Computed values

[SOGGA] α-B(101̄1) surface in R3̄m, slab thickness = 4.0 Å: electron affinity = 5.03 eV
[r2SCAN+SOC] Y₆P₂As₃Sb in C2/m: calculated band gap = 0.00 eV
[PET-OMat-S (machine-learned potential)] Cu₂HgBr₃I in Cm, neutral bromine on the iodine site (Br_I), 35-atom cell, chemical potentials of the pure elements: defect formation energy = -0.20 eV
[SevenNet-0 (machine-learned potential)] NbMo₅Pt₂ in P4̄m2: volume = 16.2 Å³/atom
[PBEsol] Ga₂PSb(110) surface in I4̄2d, slab thickness = 16.3 Å: ionization energy = 4.87 eV
[N12-SX] YScGa₂N₄ in P2/m: calculated widest gap near the Fermi level = 2.549 eV, calculated gap between filled and empty levels = 2.549 eV
[HSE06] VTc in Pm-3m, (110) surface, 4.2 Å film: calculated band gap = 0.00 eV
[PBEsol] ScZr₂Ni₂(100) surface in P4/mbm, slab thickness = 3.6 Å: density of states within about 0.2 eV of the Fermi level = 1.406 states/eV per atom
[r2SCAN] In₂Al₄As₃Sb₃ in P1, arsenic-site tin (Sn_As) (next to 3 Al and 1 In), sublattice concentration 1/6: lattice constant a = 4.317 Å, lattice constant b = 7.418 Å, lattice constant c = 11.47 Å, mean distance from the doped site to its 4 nearest neighbours = 2.688 Å, change in volume per atom = 2.039 %
[r2SCAN] Fe₄Pd₅(110) surface in I4/mmm, slab thickness = 11.3 Å: work function = 4.43 eV
[r2SCAN] NbPt₆Sn in P4/mmm, neutral tin vacancy (V_Sn), supercell size: 32 atoms: density of states within about 0.4 eV of the Fermi level = 0.441 states/eV per atom
[r2SCAN] Ru₃Co₅Si₈ in R3, cobalt-site iridium (Ir_Co) (next to 7 Si), sublattice concentration 1/10: spin polarisation near the Fermi level = -33.38 %, net spin moment of the cell = 6.049 μB, largest spin moment on one atom = 0.969 μB
[r2SCAN] Ag₂Cu₇ in C2/m, neutral nitrogen interstitial (Nᵢ), supercell size: 27 atoms: largest shift of a host atom = 0.155 Å
[PBEsol] Y₂Ir₄CuP₃ in P4̄m2, phosphorus-site carbon (C_P) (4-fold site), sublattice concentration 1/12: substitution energy = 3.07 eV
[SOGGA] NiPdCu4Si2 in Cmmm: density of states within about 0.4 eV of the Fermi level = 0.354 states/eV per atom
[PBEsol+DMFT] CsMnF4 in P4/n, Ni substituting for Mn, 1 in 4: largest lasting moment of a d shell in the paramagnet = 3.911 μB, largest instantaneous moment of a d shell = 3.966 μB
[PBEsol] Pu₂Pt in Pnma: density of states within about 0.4 eV of the Fermi level = 3.396 states/eV per atom, spin polarisation near the Fermi level = 81.03 %, shear modulus (Hill average) = 12.65 GPa, Young's modulus (Hill average) = 36.04 GPa, largest spin moment on one atom = 5.037 μB, Poisson's ratio (Hill average) = 0.425
[HISS] FeCo7 in P-6m2, (11-20) surface, 4.9 Å film (remark: doubtful: it includes the strain energy of another functional's geometry): surface energy = 1.21 J/m2
[mBEEF] TiS in P6₃/mmc, titanium-site magnesium (Mg_Ti), sublattice concentration 1/18 (remark: doubtful: it includes the strain energy of another functional's geometry): substitution energy = 0.76 eV
[r2SCAN+D3(BJ)] Sn₂GeS₃Se₃ in P3m1, selenium-site chlorine (Cl_Se) (site 2 of 3), sublattice concentration 1/12: lattice constant a = 3.669 Å, lattice constant c = 18.28 Å, mean distance from the doped site to its 3 nearest neighbours = 2.701 Å, change in volume per atom = 0.329 %
[r2SCAN] Cr₂Mn₃Al in P4/mmm: density of states within about 0.2 eV of the Fermi level = 0.492 states/eV per atom
[HSE06] Ni₂AlP(001) surface in P2₁/c, slab thickness = 7.8 Å (remark: doubtful: it includes the strain energy of another functional's geometry): surface energy = 2.05 J/m2
[HSE06] Nb₂Au, (100)-oriented slab, approx. thickness 8 Å, Ta instead of the outermost Nb: work function = 3.78 eV
[LDA] YCoGa in P31m, gallium-site mercury (Hg_Ga), sublattice concentration 1/9 (remark: doubtful: the cells may differ in a second way, such as a distortion that only some of them made, so their differences needn't come from the stated change): density of states within about 0.4 eV of the Fermi level = 0.852 states/eV per atom
[TPSS] epsilon-In₂S₃(112̄0) surface, slab thickness = 13.1 Å: electron affinity = 5.53 eV
[PBEsol] BaIrRhSi₂ in I4̄m2: energy of formation = -0.86 eV/atom
[PBEsol] Bi₂SiO₅ in Cmc2₁: calculated band gap = 2.68 eV
[MACE-MPA-0 (machine-learned potential)] Nb2PtAl3 in P63/mmc: energy of formation = -0.68 eV/atom
[r2SCAN+rVV10] KLaIn₂Cl₆ in R3, neutral hydrogen interstitial (Hᵢ), supercell size: 30 atoms: net spin moment of the cell = 1 μB, largest spin moment on one atom = 0.123 μB
[HSE06] BeLa₃CrS₇ in P6₃, neutral sulfur vacancy (V_S) (site 3 of 3), supercell size: 24 atoms (remark: not the ground state): calculated widest gap near the Fermi level = 1.817 eV, calculated gap between filled and empty levels = 1.817 eV, net spin moment of the cell = 8 μB, largest spin moment on one atom = 3.578 μB
[HSE06] Ti₆C₂N(001) surface in P4₂/mnm, slab thickness = 9.2 Å: density of states within about 0.2 eV of the Fermi level = 0.522 states/eV per atom
[r2SCAN] LaYbO3 in Pnma, (100) surface, 6.0 Å film (remark: 4f levels left out): ionization energy = 5.44 eV